Compound & System & Method & Remark & E$_F$ relative to the CB edge (undoped host, equal number of excess electrons, jellium countercharge) [eV] \\
\hline
wurtzite CdSe (P63mc) with Br on 6.25% of the Se sites (1.1×10²¹ cm⁻³) & periodic array of neutral dopants, at the undoped r2SCAN+rVV10 lattice, no spin-orbit coupling & HSE06 on r2SCAN geometries & not checked against measurements & 1.591 \\
InGaZnO4 (R3m) with I on 1.56% of the O sites (7.7×10²⁰ cm⁻³) & crystal with Ga and Zn in separate layers, periodic array of neutral dopants, site beside 1 Ga and 3 Zn, at the undoped r2SCAN lattice, no spin-orbit coupling & LAK on r2SCAN geometries & not checked against measurements & 0.973 \\